Calculated properties

- (100) RhIr2Cr surface (#119), 7.5 Å thick layer: DFT (LDA) (remark: doubtful) work function Φ 4.99 eV
- (010) CuIrB surface (#43), 9.9 Å thick layer: DFT (r2SCAN) work function Φ 5.28 eV
- (100) AuPtLaSi2 surface (#129), 12.9 Å thick layer: DFT (PBEsol) work function Φ 4.18 eV
- TaNb2CrN2 (P4/nmm), (100) surface, 7.6 Å film: DFT (PBEsol) (remark: doubtful) work function Φ 3.87 eV
- Ca3Ag2Zn (P4/mmm), (101) surface, 6.9 Å film: DFT (r2SCAN) work function Φ 3.09 eV
- NiIrSrSb2, thin film exposing the (100) face, thickness: approx. 11 Å, indexing: ordered cell: DFT (PBEsol) work function Φ 4.00 eV
- (100) Pd3Ca2 surface (#127), 14.0 Å thick layer: hybrid DFT (HSE06) work function Φ 3.04 eV
- Ti3Te4 (C2/m), (110) surface, 10.7 Å film: r2SCAN+SOC work function Φ 4.52 eV
- (0001) WNb3 surface (#166), 3.7 Å thick layer: DFT (LDA) work function Φ 3.53 eV
- TaNbMoMn (P4mm), (110) surface, 6.6 Å film: DFT (PBEsol) work function Φ 4.67 eV
- (11-20) AuLaAs surface (#194), 8.8 Å thick layer: hybrid DFT (HSE06) work function Φ 3.92 eV
- (100) Pt8Hf surface (#139), 4.2 Å thick layer: DFT (r2SCAN) work function Φ 5.31 eV
- (11-20) Cu3NiCo surface (#160), 3.7 Å thick layer: DFT (r2SCAN) work function Φ 4.42 eV
- (100) SnScTe surface (#129), 10.1 Å thick layer: MGGAC work function Φ 4.69 eV
- (11-20) Ti6NO2 surface (#162), 5.1 Å thick layer: PBEsol+U work function Φ 3.54 eV
- (100) InPd2Tb2 surface (#127), 3.8 Å thick layer: PBEsol+SOC work function Φ 2.96 eV
- Ga2InAu4, thin film exposing the (10-11) face, ≈11-Å-thick layer with the outermost Ga substituted by Al, indices in the ordered crystal's lattice basis: DFT (PBEsol) work function Φ 4.50 eV
- (110) Ag2AuMg3 surface (#123), 9.3 Å thick layer: DFT (LDA) work function Φ 3.89 eV
- (100) Pd2CaPAs surface (#107), 4.2 Å thick layer: rMS-RPBEl work function Φ 3.69 eV
- (100) Zn2Ag5Ba surface (#71), 10.4 Å thick layer: N12 work function Φ 3.08 eV
- WMoC (P-3m1), (10-10) surface, 10.5 Å film: DFT (r2SCAN) work function Φ 3.83 eV
- CaMg5Ga2 (Immm), (010) surface, 12.6 Å film: r2SCAN+SOC work function Φ 3.23 eV
- Pu (Fddd), (010) surface, 9.7 Å film: DFT (PBEsol) work function Φ 3.27 eV
- (100) NiRhP surface (#129), 3.5 Å thick layer: r2SCAN+rVV10 work function Φ 4.88 eV
- (11-20) Ge2Te3 surface (#166), 8.1 Å thick layer: WC work function Φ 4.78 eV
- (001) Sc5SbTe4 surface (#87), 8.7 Å thick layer: DFT (PBEsol) work function Φ 3.37 eV
- (110) MoAlZrN3 surface (#107), 4.3 Å thick layer: DFT (PBEsol) work function Φ 3.17 eV
- NbW2Mo (Immm), (010) surface, 9.0 Å film: AM05 work function Φ 4.23 eV
- Ca2Au2Zn (P4/mbm), (100) surface, 7.3 Å film: PBEsol+D3 work function Φ 2.81 eV
- (100) Cd2Cu9Pr surface (#127), 8.3 Å thick layer: vdW-DF2 work function Φ 4.75 eV
- Sn3V2Se10 (#12), ultrathin sheet, 2 monolayers: HSE12s (remark: doubtful: this k-mesh is coarse for a metal) work function Φ 6.28 eV
- La2Mg6Ge3, thin film exposing the (10-10) face, ≈7-Å-thick layer with the outermost Ge substituted by Sn, indices in the ordered crystal's lattice basis: DFT (PBEsol) work function Φ 3.83 eV